Computed values

## ScPb2TaO6 [Amm2], -1% uniaxial strain along [001]
r2SCAN+rVV10 results
calculated bandgap: 3.19 eV